First-principles data

compound	symmetry	system	functional	remark	result
amorphous Si36N22C28H54 (SiCN:H, [H] = 39 at.%)	-	reaction Si-N + HF → Si-F + H-N of one molecule with one Si-N bond, at one 1.77 Å bond picked for a low transition state, with the attacked Si bonded to 1 H and 3 N, and the leaving N to 1 H and 2 Si at angles of 114° and 126° to the bond	r2SCAN+rVV10	barely checked against measurements; the glass is a bond-switching model; probably about 0.2 eV too low, to judge by coupled cluster on molecules; the highest of 2 saddles	barrier height ΔE‡ relative to the infinitely separated molecule and glass -0.36 eV; energy barrier relative to the most stable pre-reaction complex at the bond 0.41 eV
Si2H6 adsorption on AlN(0001) covered by NH2 on 0.75 and NH3 on 0.25 of the top Al atoms	-	associative (non-dissociative) adsorption at 1.00 nm⁻²	HSE06-D3//r2SCAN+rVV10	not checked against measurements; the slab has an unscreened polarization field	Ead (negative values indicate attraction to the surface) -0.40 eV
reaction Ru(hfac)2* + O* → Ru(CF3C(O)CC(CF3)O)(hfac)* + OH* on Ru(0001)	-	hfac: hexafluoroacetylacetonate	harmonic transition-state theory on RPBE//rev-vdW-DF2	-	log10 of the site-normalized forward rate constant in s⁻¹ at unit coverages, 200 °C -7.5; log10 of the site-normalized forward rate constant in s⁻¹ at unit coverages, 300 °C -3.8; log10 of the site-normalized forward rate constant in s⁻¹ at unit coverages, 400 °C -1.2; lg(k_rev/s⁻¹) at 300 °C, site-normalised, unit coverages -0.9
amorphous SiO2 with an areal OH density of 4.1 groups/nm²	-	reaction O-SiMe(OMe)2* + H2O → O-SiMe(OH)(OMe)* + MeOH (co-reactant's ligand exchange; following O-H* + SiMe(OMe)3 → O-SiMe(OMe)2* + MeOH; the grafted Si is bonded to one O of the surface), 1.45 nm² surface cell	transition-state theory on ωB97M-V//r2SCAN+rVV10 with a CCSD(T) cluster correction	r2SCAN+rVV10 missed its lab check on barriers; one patch of a glass that a learned potential made	common logarithm of the barrier-crossing frequency per free site, in s⁻¹, from the gas at 1 Torr and 100 °C -9.1; common logarithm of the barrier-crossing frequency per free site, in s⁻¹, from the gas at 1 Torr and 200 °C -7.0; common logarithm of the barrier-crossing frequency per free site, in s⁻¹, from the gas at 1 Torr and 300 °C -5.6; common logarithm of the barrier-crossing frequency per free site, in s⁻¹, from the gas at 1 Torr and 400 °C -4.7; log10(k/s⁻¹) from the adsorbed state at 100 °C -4.0; log10(k/s⁻¹) from the adsorbed state at 200 °C -0.8
bare Rh(111)	-	surface Rh atom (bonded to H and 9 Rh, and to As of the adsorbate; 0.1 Å above the adsorbate-free surface's top heavy atom; one of 3 alike) beside reacted AsH3 (split into As (on Rh) and 3 × H (on Rh)), coverage 1.01 per nm²	r2SCAN ΔSCF on r2SCAN+rVV10 geometries	its lab check passed, but had no case like this; other products may be lower	Rh 3d5/2 BE (vs. EF, one-point calibration to experiment) 307.07 eV; XPS chemical shift of Rh 3d5/2 from the substrate component -0.15 eV; Rh 3d5/2 XPS shift due to initial-state effects, measured from the substrate's own peak -0.36 eV; relaxation contribution to the Rh 3d5/2 chemical shift with respect to the substrate peak 0.21 eV
β-Si3N4	-	Zn_Si, q = -2, w/o free-carrier scattering, directional avg.	HSE06 (partly with r2SCAN force constants) + T-matrix and Boltzmann transport	the same calculation in r2SCAN missed its lab check on dopants that give free carriers; the defect's scattering is probably a little low; may not be converged in the phonon mesh; this method makes the pure crystal's conductivity far too high; a defect's relative effect may be much too large	defect concentration giving ΔκL/κL,0 = −10% at 300 K 3.1e+18 cm⁻³; defect concentration giving ΔκL/κL,0 = −50% at 300 K 4.8e+19 cm⁻³
In-Ga-Zn oxide (amorphous, 1:2:1 metal atomic ratio)	-	O atom (bonded to 2 In and 1 Ga at 1.83 to 2.14 Å), defect-free, melt-quenched sample 4	r²SCAN	such values missed their lab check; a learned potential made the glass	¹⁷O C_Q 6.13 MHz; η (EFG) 0.56
reaction Ti(N(CH3)2)2Cl* → Ti(N(CH3)2)2* + Cl* on N/Ti-terminated TiN(100)	-	-	r2SCAN+rVV10//rev-vdW-DF2	the same calculation in rev-vdW-DF2 missed its lab check	reaction barrier measured from the adsorbed reactant 1.00 eV
bare Mo(110)	-	reaction MoCl5 → MoCl5* (between the inhibitors) at a full inhibitor layer of 1-hexyne (bound by BuCCH → C6H9* + ½ H2; 5.9 per nm²), less one molecule per cell,, 1.54 nm² cell	rev-vdW-DF2//r2SCAN+rVV10	not checked against measurements; the adsorbed precursor is ionized, so this holds only at about one per cell; the top may be a constrained point on the way into the layer	activation energy Ea referenced to the adsorbed state 0.80 eV
CCHCO* on Ir(211)	-	-	rev-vdW-DF2	this method missed its lab check	formation energy taking CH4(g), H2O(g) and H2(g) as reference states 3.10 eV
Ag(100) + 9.0 Br/nm² (adsorbed on the bare surface)	-	removal of one surface atom as Ag(g), 1.33 nm² surface cell	rev-vdW-DF2//r2SCAN+rVV10	not checked against measurements; a rebuilt layer, which a real surface needn't reach; an upper bound	energy required for removal at the least strongly held site found, any ligands being taken from the surface 3.45 eV
amorphous InGaZnO4 of low density (5.53 g/cm³)	-	O atom (bonded to 3 In and 1 Zn; 3.11 Å from the defect) at interstitial H (charge -1; as a hydroxyl; nearest metals In at 2.5 Å, In at 2.7 Å, Ga at 2.9 Å, In at 3.0 Å and Ga at 3.0 Å)	HSE06 on r2SCAN geometries	such values missed their lab check; a learned potential made the glass; it may ionize in a larger cell; metals trap two of the electrons, and in HSE06 such forms are almost never as stable as charge +1	¹⁷O C_Q 2.45 MHz
In-Ga-Zn oxide (amorphous, 4:2:3 metal atomic ratio)	-	O atom (bonded to 1 In and 2 Ga; 3.76 Å from the defect) at interstitial H (charge -1; as H on metal; nearest metals Zn at 1.8 Å, In at 1.9 Å, Zn at 3.0 Å, Zn at 3.1 Å and In at 3.2 Å)	LAK on r2SCAN geometries	such values missed their lab check; a learned potential made the glass; usually not the lowest form at this charge	¹⁷O C_Q 5.05 MHz
(-111)-oriented monoclinic HfO2 after surface hydroxylation (2.3 × 10¹⁴ terminal and 2.3 × 10¹⁴ bridging OH groups/cm²)	-	N atom (in C8H21HfN2O; bonded to 2 C and Hf) of the adsorbed product of the step O-Hf(NEt2)3* + H2O → O-Hf(NEt2)2(OH)* + HNEt2 (earlier: Hf(NEt2)4 binds at O-H and loses NEt2 as HNEt2), adsorbed at a surface density of 0.76 × 10¹⁴ per cm²	r2SCAN ΔSCF on r2SCAN+rVV10 geometries	its lab check passed, but had no case like this; the product may have lower forms	N 1s XPS peak position on a binding-energy scale zeroed at the adsorbate-free surface's vacuum level and calibrated with one measured line 402.57 eV
transition state of the gas-phase reaction MoH2Cp2 + SiCl(OSiH3)3 → MoH2CpCl + Si(OSiH3)3(cyclo[CHCHCHCHCH])	-	singlet path; second reactant: a molecular model of a chloride; surface modeled: silica	ωB97X-D3(BJ)	-	Mo···C separation in the bond undergoing cleavage 2.21 Å; Mayer bond index of the breaking Mo···C bond 2.46; Si···Cl separation in the bond undergoing cleavage 2.78 Å; Mayer bond index of the breaking Si···Cl bond 0.28; length of the developing molybdenum–chlorine bond 3.31 Å; BO_Mayer(Mo–Cl) of the forming bond 0.19
C15 HfNi2	Fd-3m, #227	cell and coordinates from the r²SCAN meta-GGA	LAK	-	ρλ at constant λ 18.1 ×10⁻¹⁶ Ω m²
monoclinic Ga2O3	-	(C_O + Ti_Ga) complex, minimum-energy configuration at every charge state	HSE	not checked against measurements	charge-state -1 relaxation volume, Fermi level pinned to the valence band edge 9.5 Å3; relaxation volume for q = -1, EF at the CBM 2.1 Å3; biaxial strain coefficient of the formation energy ((001) plane, tensile strain positive) in charge state -1, Fermi energy at the valence-band maximum -148 meV/%; strain derivative of the defect formation energy under uniaxial tension along [100], charge state -1, Fermi level at the VBM -42 meV/%
Al3Nb	I4/mmm	randomly placed Nb vacancies, D022 structure, 3.1 per 100 lattice sites, or 12% of the Nb sites	GGA-PBEsol	-	typical Nb–Nb nearest-neighbor distance 3.80 Å; typical nearest-neighbor distance from Nb to Al 2.70 Å; typical Al–Al nearest-neighbor distance 2.69 Å
LaRh	Cmcm, #63	r2SCAN-relaxed structure, a < c < b	HSE06 + Boltzmann transport with a constant mean free path	the same calculation in r2SCAN missed its lab check	nH(295 K) from the magnitude of the mean Hall coefficient 1.14 ×10²² cm⁻³; Hall mobility μH at 295 K per nanometer of mean free path 1.86 cm²/(V s)
single nickel atom substituted into the tungsten lattice 1.5 Å beneath the (100) face	-	-	RPBE on rescaled rev-vdW-DF2 geometries	the same calculation in rev-vdW-DF2 missed its lab check on pure metals	energy change on replacing one W with Ni (solid W and ferromagnetic solid Ni reservoirs) 0.85 eV; solute segregation energy (zero at the corresponding site 4.6 Å deep, negative where this site is more stable) -0.28 eV
hydroxylated monoclinic ZrO2(-111), with 4.5 bridging OH per nm²	-	C atom (in C9H17N2O3Zr; bonded to H, O and 2 C; one of 2 alike) of the adsorbed product of the step O-Zr(C5H5)(NMe2)2* + O3 → O-Zr(NMe2)2(C5H5O3)* (earlier: ZrCp(NMe2)3 binds at O-H and loses NMe2 as HNMe2), coverage 0.75 per nm²	r2SCAN ΔSCF on r2SCAN+rVV10 geometries	its lab check passed, but had no case like this; the product may have lower forms	C 1s XPS peak position on a binding-energy scale zeroed at the adsorbate-free surface's vacuum level and calibrated with one measured line 291.05 eV
In-Ga-Zn oxide (amorphous, 4:1:1 metal atomic ratio)	-	Zn atom (bonded to 4 O; 2.80 Å from the defect) at an O vacancy holding one H (charge +1; as H on metal; the missing O was bonded to 3 In and 1 Ga; nearest metals In at 2.2 Å, In at 2.3 Å, Zn at 2.8 Å, In at 2.8 Å and Ga at 3.3 Å)	LAK on r2SCAN geometries	such values missed their lab check; a learned potential made the glass	zinc-67 quadrupolar coupling C_Q 41.4 MHz
gaseous Al(OEt)3	-	name: triethoxoaluminium	ωB97X-D3(BJ)	-	energy of zero-point vibrations 5.817 eV
CCO* on Cu(111)	-	-	RPBE//rev-vdW-DF2	the same calculation in rev-vdW-DF2 missed its lab check	formation energy taking CH4(g), H2O(g) and H2(g) as reference states 4.35 eV